Calculations on I migration by the interstitial mechanism in Ti2N in P42/mnm (in the fastest direction, along [001], under 1 bar each of HI and H2, as if the solution stayed dilute and no compound formed) with PBEsol + harmonic transition-state theory on rescaled r²SCAN geometries and vibrations (remark: not checked against measurements; the lowest interstitial has a host atom off its site, which may take a high barrier to reach; in the undisturbed crystal it would dissolve less, bind to vacancies more strongly and perhaps move faster; the small cell strains the interstitial, raising its energy; the small cell strains the saddle, raising its energy; one saddle of the network is mostly a move of host atoms, with an assumed prefactor; reaching this path from the most stable site may cost more) yield a log10 of the permeability in atoms/(m s) (100 °C) of -76.9, a log10 of the permeability in atoms/(m s) (400 °C) of -35.5 and a log10 of the permeability in atoms/(m s) (800 °C) of -16.2.
Calculations on interstitial Co in 3C-SiC in F-43m (charge +1, 2 unpaired electrons, no free-carrier scattering, 1e20 defects/cm³) with HSE06 (partly with r²SCAN force constants) + T-matrix and Boltzmann transport (remark: the same calculation in r2SCAN missed its lab check on dopants that give free carriers; the defect's scattering is probably a little low; leaves out scattering by the defect's spin or reorientation; may not be converged in the phonon mesh; from a small supercell, whose images affect the defect strongly) yield a lattice thermal conductivity at 300 K (with only the defect's force-constant change, as if it had no mass) of 303 W/(m K).
Calculations on one S atom filling a single Si vacancy 1.9 Å beneath the Co/Si-terminated (110) facet of CoSi2 with RPBE on rescaled rev-vdW-DF2 geometries (remark: the same calculation in rev-vdW-DF2 missed its lab check on pure metals) yield a substitution energy (S taken from gaseous H2S minus H2, Si returned to solid Si) of 1.50 eV and a segregation energy (from the like site 3.8 Å deep, negative if this site is favored) of 0.15 eV.
With rev-vdW-DF2//r²SCAN+rVV10, we obtain for the ligand transfer F* + CH3COCl → Cl* + CH3COF, which hands Cl to a top Zn atom (originally bonded to 4 F and 1 O) on surface-fluorinated wurtzite ZnO(10-10), θ(F) = 11.9 nm⁻² (1.34 nm² surface cell) (remark: not checked against measurements; the surface is metastable, as it has a lower form) an energy of the most strongly bound state found (relative to the separated reactants) of -1.15 eV and a reaction energy (from the most strongly bound state found to the separated products) of 0.52 eV.
With HSE06 on r²SCAN+rVV10 geometries, we obtain for layered hexagonal Al0.75Sc0.25N (layers constrained to be planar) co-doped with 4.17% Si on the cation sublattice and 4.17% C on the anion sublattice (unstressed, disorder represented by a single Al34Sc12Si2C2N46 quasirandom cell) (remark: not checked against measurements) an energy relative to the wurtzite phase of 139.3 meV per formula unit.
Calculations on an O atom (neighbours Zn at 1.89 Å (which has 4 O), Ga at 1.95 Å (5 O), In at 2.14 Å (5 O); 2.35 Å from the defect) at interstitial H (charge -1; as H on metal; nearest metals Zn at 1.6 Å, In at 2.0 Å, Zn at 2.4 Å, Zn at 2.6 Å and Zn at 3.2 Å) in amorphous multicomponent oxide with In, Ga and Zn cations in a mole ratio of 5:1:6 with DFT-r2SCAN (remark: such values missed their lab check; a learned potential made the glass; usually not the lowest form at this charge; includes a lasting rearrangement of the glass) yield a quadrupole coupling C_Q of ¹⁷O of 4.01 MHz and a field-gradient asymmetry η of 0.64.
With DFT-r2SCAN, we obtain for an O atom (bonded to 4 Zn; 2.66 Å from the defect) at an O vacancy (charge +2; the missing O was bonded to 4 Zn; nearest metals Zn at 1.9 Å, Zn at 2.0 Å, Zn at 2.1 Å, Zn at 2.9 Å and Zn at 3.3 Å) in a-InZnO (In:Zn = 1:5) (remark: such values missed their lab check; a learned potential made the glass) a quadrupole coupling C_Q of ¹⁷O of -1.78 MHz and a field-gradient asymmetry η of 0.55.
With LAK on r²SCAN geometries, we obtain for GaSb (F-43m) with Ge on 3.12% of the Ga sites (5.5×10²⁰ cm⁻³) (periodic array of neutral dopants, at the undoped r2SCAN+rVV10 lattice, no spin-orbit coupling) (remark: the same calculation in HSE06 missed its lab check) a calculated change in the band gap (undoped host with as many electrons in jellium) of -0.005 eV.
Calculations on an N atom (in C2H6N; bonded to 2 C, and to Si and Ni of the surface) of reacted Ta(NMe2)5 (split into C8H24N4Ta (on Ni and Si) and C2H6N (on Ni and Si)) on pristine (010) facet of Pnma NiSi (smallest lattice constant b) (at a coverage of 0.44/nm²) with PBEsol ΔSCF on r²SCAN+rVV10 geometries (remark: not checked against measurements; the thin slab distorts; the surface is metastable, as it has a lower form; other products may be lower) yield a core-level N 1s binding-energy shift (relative to N bonded to 2 C and Ta in gaseous Ta(NMe2)5, a mean over 5 such atoms, after adding the adsorbate-free surface's work function) of 0.75 eV.
With PBEsol on rescaled RPBE geometries, we obtain for vacancy-trapped sulfur in cubic Ni in Fm-3m (FM order, equilibrium vacancy population, H2S/H2 mixture at 1 bar per gas, ignoring compound formation) (remark: not checked against measurements) a log10 of the solubility in S atoms per host atom (100 °C) of -3.8 and a log10 of the solubility in S atoms per host atom (400 °C) of -2.4.
With DFT-HSE06, we obtain for near-interface oxygen vacancy in a-ZrO2/a-Al2O3 (at a depth of 5.2 Å in amorphous Al2O3 from interface 1, 3-fold coordinated by Al) (remark: one site in one model; a metastable level; a nearby site is lower; a lower state of another sort isn't counted; a lower structure may be missing; this method missed its lab check) a transition level above valence band of amorphous ZrO2 (+2/+1) of 2.80 eV, a transition level below conduction band of amorphous ZrO2 (+2/+1) of 2.27 eV, a transition level above valence band of amorphous Al2O3 (+2/+1) of 2.67 eV and a transition level below conduction band of amorphous Al2O3 (+2/+1) of 2.77 eV.
Calculations on the 18 In atoms in amorphous multicomponent oxide with In, Ga and Zn cations in a mole ratio of 1:1:2 (quenched structure 7, no defects) with LAK on r²SCAN geometries (remark: such values missed their lab check, which had only other elements; a learned potential made the glass) yield a mean size of the quadrupole coupling C_Q of ¹¹⁵In (over all) of 202 MHz, a mean size of the quadrupole coupling C_Q of ¹¹⁵In (over the 6 bonded to 5 O) of 209 MHz and a mean size of the quadrupole coupling C_Q of ¹¹⁵In (over the 11 bonded to 6 O) of 197 MHz.
Calculations on an O atom (bonded to 1 In, 2 Ga and 1 Zn; 2.54 Å from the defect) at interstitial H (charge -1; as H on metal; nearest metals Ga at 1.6 Å, Zn at 1.8 Å, Ga at 3.1 Å, In at 3.2 Å and Ga at 3.3 Å) in amorphous In-Ga-Zn oxide (In:Ga:Zn = 1:3:2) with DFT-r2SCAN (remark: such values missed their lab check; a learned potential made the glass; usually not the lowest form at this charge) yield a quadrupole coupling C_Q of ¹⁷O of 1.43 MHz and a field-gradient asymmetry η of 0.78.
Calculations on C_{i}–As_{C} in diamond (C) (charge +2, spin 1/2, about Cs symmetry, nucleus: C with 3 C at 1.31 to 1.43 Å, part of the defect and with the most spin) with DFT-HSE06 yield an isotropic ¹³C hyperfine coupling a of 118 MHz, an axial ¹³C hyperfine coupling b (A∥ = a + 2b) of 69.0 MHz, a net spin on the atom (in its Voronoi cell) of 0.586 electrons, a net s spin on the atom (in its PAW sphere) of 0.028 electrons and a net p spin on the atom (in its PAW sphere) of 0.371 electrons.
With DD-PBE0 on HSE06 geometries, we obtain for the point defect In_{Hf} in ferroelectric orthorhombic HfO2 (charge 0, spin 1/2, about C1 symmetry, nucleus: Hf with 7 O at 2.09 to 2.24 Å, 3.54 Å from the atom with the most spin) (remark: a lower, rearranged state exists; the electron may be partly the host's own; the isotropic part lacks core polarization) an isotropic ¹⁷⁷Hf hyperfine coupling a of -11.8 MHz and an axial ¹⁷⁷Hf hyperfine coupling b (A∥ = a + 2b) of -0.37 MHz.
With B3LYP-D4/C-PCM, we obtain for H3O⁺-promoted hydrolysis of the Ge–O bond of the SiGe oxide model cluster Ge(OH)3-OSiH3 in water (with 4 extra explicit water molecules and 1 M etchant, via an associative route) (remark: this method missed its lab check; probably too high, as the hydronium must stay beside the bond) a Gibbs energy rise at 25 °C (between the two points that set ωB97M-V's barrier) of 49.0 kJ/mol.
With TASK, we obtain for an As dangling bond (backed by two Ga and one In) with O in place of the As near the interface of Al2O3 on In0.5Ga0.5As(110) (d = 1.0 Å from interface 2 into In0.5Ga0.5As, lower In0.5Ga0.5As(110)/Al2O3 interface) (remark: one site in one model; one charge is only metastable; the defect moves or rebonds away from this site; a nearby site is lower; a lower state of another sort isn't counted; includes a wider rearrangement of the stack; the same calculation in HSE06 missed its lab check) a transition level above valence band of In0.5Ga0.5As (0/-1) of 1.12 eV.
With RPBE//r²SCAN+rVV10, we obtain for the reaction Pt(MeCp)Me3 → C9H15Pt* + H* (dissociative adsorption) on pristine Pt(111) surface (1.07 nm² surface cell) (remark: r2SCAN+rVV10 missed its lab check on barriers; its electronic state is in doubt) a transition-state energy (relative to the separated reactants) of 1.34 eV and a reverse barrier of 0.79 eV.
Calculations on cubic ZnTe in F-43m (shear plane (111), shear direction [-1-12], remaining stresses zero) with DFT-r2SCAN yield a strain normal to the plane (at 1.4% shear strain) of 0.0 %, a strain normal to the plane (at 3.5% shear strain) of 0.0 %, a strain normal to the plane (at 7% shear strain) of 0.1 %, a strain normal to the plane (at 10.5% shear strain) of 0.3 %, a strain normal to the plane (at 14% shear strain) of 0.5 % and a strain normal to the plane (at 17.5% shear strain) of 0.9 %.
With PBEsol on HSE06 geometries, we obtain for the point defect Sr_{Al} in AlN (charge 0, spin 1/2, about Cs symmetry, nucleus: Al with 4 N at 1.86 to 1.93 Å, 1.93 Å from the atom with the most spin) a quadrupole coupling eQVzz/h of ²⁷Al of 7.87 MHz and a net spin on the atom (in its Voronoi cell) of 0.003 electrons.
With harmonic transition-state theory on r²SCAN+rVV10//rev-vdW-DF2, we obtain for the reaction N2H4* → 2 NH2* on Ru(0001) precovered with 2.0 tmm per nm² (1.02 nm² cell, tmm: trimethylenemethane) (remark: the same calculation in rev-vdW-DF2 missed its lab check on clean surfaces' barriers; any barrier to entering the layer is left out) a log10 of the reaction probability per collision from the gas (300 °C, if the layer doesn't block it) of 0.0.
With DFT-r2SCAN, we obtain for the 13 non-hydroxyl O atoms (those within 4 Å of the defect) at interstitial H (charge +1; as a hydroxyl; nearest metals Ga at 2.4 Å, Ga at 2.4 Å, Ga at 2.8 Å, Zn at 2.9 Å and Ga at 3.0 Å) in a-GaZnO (Ga:Zn = 5:1) (remark: not checked against measurements; a learned potential made the glass; without the cell's charged background, about 0.2 eV higher per unit of positive charge) a mean initial-state O 1s binding-energy shift (relative to the same atoms without the defect) of 0.11 eV.
With LAK on r²SCAN geometries, we obtain for an O atom (bonded to 3 In and 1 Zn; 2.89 Å from the defect) at an O vacancy with one H 3.7 Å away (charge -1; as H on metal; the missing O was bonded to 3 In; the metals nearest to the vacant site are In at 1.9 Å, In at 2.0 Å, In at 2.4 Å, In at 2.7 Å and Zn at 4.0 Å) in a-InZnO (In:Zn = 5:1) (remark: such values missed their lab check; a learned potential made the glass; the structure isn't a minimum in HSE06; it may ionize in a larger cell; metals trap two of the electrons, and in HSE06 such forms are almost never as stable as charge +1) a quadrupole coupling C_Q of ¹⁷O of 1.18 MHz.
With RPBE, we obtain for Al diffusion along the Σ5 (310)[001] symmetric tilt grain boundary in bcc Mo (remark: the same calculation in r2SCAN missed its lab check) a segregation energy from its most stable site in bulk Mo (negative if bound) of -0.12 eV.
Calculations on an O atom (bonded to 3 Ga; 2.97 Å from the defect) at interstitial H (charge +1; as a hydroxyl; nearest metals Ga at 2.3 Å, Ga at 2.5 Å, Ga at 2.6 Å, Ga at 2.7 Å and Ga at 2.9 Å) in a-InGaO (In:Ga = 1:5) with LAK on r²SCAN geometries (remark: such values missed their lab check; a learned potential made the glass) yield a quadrupole coupling C_Q of ¹⁷O of 5.59 MHz.
With DFT-r2SCAN, we obtain for interstitial H near the interface of Si3N4 on the polar faces of Al0.25Ga0.75N (2.0 Å into the amorphous Si3N4 from interface 2, the N face, (000-1), of Al0.25Ga0.75N against Si3N4, bonded to 1 N at charge +1, bonded to 1 N at charge -1, Fermi level at the VBM of Al0.25Ga0.75N, against H2 molecules) (remark: one site in one model; the defect moves or rebonds away from this site; not checked against measurements) a formation energy (charge +1) of -2.95 eV.
With r²SCAN with HSE06 band edges, we obtain for the point defect Se_{O} in hafnon (HfSiO4) (dopant-favourable growth limit, (Δμ_Se, Δμ_O) = (0, -3.5) eV with respect to the elements) (remark: not checked against measurements) a formation energy with Fermi level at valence band top (charge +3) of -1.51 eV, a formation energy with Fermi level at valence band top (charge +2) of 0.01 eV, a formation energy with Fermi level at valence band top (charge +1) of 1.78 eV, a formation energy with Fermi level at valence band top (charge 0) of 3.96 eV, a formation energy with Fermi level at valence band top (charge -1) of 10.17 eV and a formation energy with Fermi level at valence band top (charge -2) of 15.61 eV.
With r²SCAN+rVV10, we obtain for single Re atom on suspended single-layer InSe with one V_Se in the top face (remark: not checked against measurements; a trap on the path costs more to leave; from below, a trap on the path costs more to leave; assumes that the spin changes freely; leaving the opening costs more) a barrier to pass through the sheet from where it lands (from above) of 1.20 eV and a barrier to pass through the sheet from where it lands (from below) of 0.80 eV.
Calculations on an O vacancy with 2 neighboring O replaced by 2 N, near the a-Al2O3/a-InGaZnO4 interface (0.6 Å from interface 1 on the amorphous Al2O3 side) with HISS (remark: one site in one model; one charge is only metastable; involves a charge at which two N have bonded as N2 or its anion; the defect moves or rebonds away from this site; includes a wider rearrangement of the stack; an unsure charge correction; the same calculation in HSE06 missed its lab check) yield a transition level above valence band of amorphous InGaZnO4 (+6/+5) of 4.96 eV.
Calculations on a single Mg adatom at a B step (with a triangular microfacet) of Ag(111) with transition-state theory on PBEsol with r²SCAN+rVV10's prefactor (remark: the same calculation in r2SCAN+rVV10 missed its lab check on barriers; only a scale, as the barrier is under 3 kT) yield a rate per path of hopping on the terrace (25 °C) of 4.7e+11 s⁻¹, a rate per path of hopping on the terrace (100 °C) of 6.3e+11 s⁻¹, a rate per path of hopping on the terrace (250 °C) of 9e+11 s⁻¹ and a rate per path of hopping on the terrace (400 °C) of 1.1e+12 s⁻¹.
With RPBE//r²SCAN+rVV10, we obtain for the etch step CH3Cl(g) → CH3 (on 1 Ge) + Cl (on 1 Ge) (CH3Cl breaking its C-Cl bond) on bare Ge(111), with adatoms and rest atoms (2×2) (1.66 nm² surface cell) (remark: not checked against measurements) an adsorption energy before reaction (negative if bound) of 0.16 eV and a reaction energy (from the separated reactants to the product) of -1.40 eV.
Calculations on interstitial Ar in TiAlN2 in I41/amd (Ar takes a site of N and pushes that atom out, under 1 bar of Ar, if no compound forms) with RPBE on rescaled r²SCAN geometries (remark: not checked against measurements; the small cell strains the interstitial, raising its energy) yield a log10 of the solubility in Ar atoms per host atom (100 °C) of -191.8, a log10 of the solubility in Ar atoms per host atom (400 °C) of -109.5 and a log10 of the solubility in Ar atoms per host atom (800 °C) of -71.3.